DFT results

| Compound | Space group | Method | Result |
|---|---|---|---|
| PtTi6Te2 | P-62m, #189 | PET-OMat-S (machine-learned potential) | C44 52.09 GPa; VRH Poisson's ratio 0.329; polycrystalline P-wave velocity 4.914 km/s; polycrystalline transverse sound velocity 2.480 km/s; ΘD (elastic) 314.1 K |
| AgIn2PSe2 | I-4m2 | LDA | C44 21.88 GPa; VRH Poisson's ratio 0.375; polycrystalline P-wave velocity 3.995 km/s; polycrystalline transverse sound velocity 1.787 km/s; ΘD (elastic) 202.0 K |
| CuNiLa2C | P4/mmm, #123 | HSE06 | C44 24.27 GPa; VRH Poisson's ratio 0.317; polycrystalline P-wave velocity 4.487 km/s; polycrystalline transverse sound velocity 2.321 km/s; ΘD (elastic) 282.1 K |
| Li2BaP2 | I4/mmm | PET-OMAD-S (machine-learned potential) | C44 45.97 GPa; VRH Poisson's ratio 0.103; polycrystalline P-wave velocity 5.340 km/s; polycrystalline transverse sound velocity 3.551 km/s; ΘD (elastic) 431.1 K |
| ZnSnBi2 | I-42d | HISS | C44 30.24 GPa; VRH Poisson's ratio 0.272; polycrystalline P-wave velocity 3.164 km/s; polycrystalline transverse sound velocity 1.770 km/s; ΘD (elastic) 180.9 K |
| RhPt | P4/nmm | PET-OMAD-S (machine-learned potential) | C44 121.9 GPa; VRH Poisson's ratio 0.320; polycrystalline P-wave velocity 5.006 km/s; polycrystalline transverse sound velocity 2.575 km/s; ΘD (elastic) 354.2 K |
| Ba2P | Fm-3m | rev-vdW-DF2 | C44 6.90 GPa; VRH Poisson's ratio 0.342; polycrystalline P-wave velocity 3.213 km/s; polycrystalline transverse sound velocity 1.576 km/s; ΘD (elastic) 158.5 K |
| SnSiSe3 | R-3, #148 | GGA-PBEsol | C44 24.20 GPa; largest normal-mode wavenumber at the simulation cell's Brillouin-zone center 358.8 cm^-1; VRH Poisson's ratio 0.303; polycrystalline P-wave velocity 3.574 km/s; polycrystalline transverse sound velocity 1.900 km/s; ΘD (elastic) 218.3 K |
| PtHf2S6 | P-3m1, #164 | MACE-MPA-0+D3(BJ) (machine-learned potential) | C44 9.33 GPa; VRH Poisson's ratio 0.256 |
| RhTa2 | I4/mcm, #140 | PET-OMat-S (machine-learned potential) | C44 50.76 GPa; VRH Poisson's ratio 0.382; polycrystalline P-wave velocity 4.420 km/s; polycrystalline transverse sound velocity 1.929 km/s; ΘD (elastic) 251.0 K |
| Mg3AgAl3Ge2 | P-62m | PET-MAD-S 1.6 (machine-learned potential) | C44 29.39 GPa; VRH Poisson's ratio 0.307; polycrystalline P-wave velocity 5.134 km/s; polycrystalline transverse sound velocity 2.706 km/s; ΘD (elastic) 342.9 K |
| InCu2Pd | P4/mmm, #123 | MACE-MPA-0 (machine-learned potential) | C44 65.05 GPa; VRH Poisson's ratio 0.327; polycrystalline P-wave velocity 4.343 km/s; polycrystalline transverse sound velocity 2.204 km/s; ΘD (elastic) 297.8 K |
| AuSc5S8 | F-43m, #216 | GGA-PBEsol | C44 26.09 GPa; VRH Poisson's ratio 0.385; polycrystalline P-wave velocity 5.398 km/s; polycrystalline transverse sound velocity 2.333 km/s; ΘD (elastic) 283.5 K |
| Pt3S2Se4 | P3m1, #156 | r²SCAN+rVV10 | C44 25.22 GPa; VRH Poisson's ratio 0.222 |
| Al4BAs5 | R3m, #160 | GFN1-xTB (tight binding) | C44 20.78 GPa; VRH Poisson's ratio 0.354; estimated Vickers hardness (empirical correlation) 3.881 GPa; polycrystalline P-wave velocity 5.264 km/s; polycrystalline transverse sound velocity 2.504 km/s; ΘD (elastic) 309.0 K |
| AgYS2 | P-42_1m, #113 | PET-MAD-S 1.6 (machine-learned potential) | C44 30.98 GPa; VRH Poisson's ratio 0.297; polycrystalline P-wave velocity 4.816 km/s; polycrystalline transverse sound velocity 2.589 km/s; ΘD (elastic) 307.4 K |
| ZnRb4As2 | R-3m, #166 | PET-MAD-S 1.6 (machine-learned potential) | C44 4.59 GPa; VRH Poisson's ratio 0.304; polycrystalline P-wave velocity 2.689 km/s; polycrystalline transverse sound velocity 1.426 km/s; ΘD (elastic) 137.9 K |
| Cu2AgMg | P4/mmm, #123 | PET-OMat-S (machine-learned potential) | C44 56.17 GPa; VRH Poisson's ratio 0.335; polycrystalline P-wave velocity 4.380 km/s; polycrystalline transverse sound velocity 2.181 km/s; ΘD (elastic) 296.2 K |
| InSrNaF6 | P312, #149 | PET-MAD-S 1.6 (machine-learned potential) | C44 35.50 GPa; VRH Poisson's ratio 0.331; polycrystalline P-wave velocity 4.494 km/s; polycrystalline transverse sound velocity 2.258 km/s; ΘD (elastic) 299.7 K |
| NaN3 | R-3m | SevenNet-0 (machine-learned potential) | C44 9.43 GPa; VRH Poisson's ratio 0.308; polycrystalline P-wave velocity 4.959 km/s; polycrystalline transverse sound velocity 2.612 km/s; ΘD (elastic) 350.7 K |
| AgCrHf | P4/nmm, #129 | MACE-MPA-0 (machine-learned potential) | C44 26.69 GPa; VRH Poisson's ratio 0.366; polycrystalline P-wave velocity 3.696 km/s; polycrystalline transverse sound velocity 1.698 km/s; ΘD (elastic) 221.0 K |
| TlLuK2I6 | R3, #146 | PET-OMAD-S (machine-learned potential) | C44 6.62 GPa; VRH Poisson's ratio 0.363; polycrystalline P-wave velocity 1.981 km/s; polycrystalline transverse sound velocity 0.919 km/s; ΘD (elastic) 87.03 K |
| ordered RbNa0.5Li0.5S | P-4m2, #115 | PET-OMat-S (machine-learned potential) | C44 10.46 GPa; VRH Poisson's ratio 0.280; polycrystalline P-wave velocity 3.741 km/s; polycrystalline transverse sound velocity 2.069 km/s; ΘD (elastic) 230.0 K |
| CuBa2LiO4 | P4/mmm, #123 | SevenNet-l3i5 (machine-learned potential) | C44 40.62 GPa; largest normal-mode wavenumber at the simulation cell's Brillouin-zone center 526.8 cm^-1; VRH Poisson's ratio 0.269; polycrystalline P-wave velocity 4.906 km/s; polycrystalline transverse sound velocity 2.759 km/s; ΘD (elastic) 363.4 K |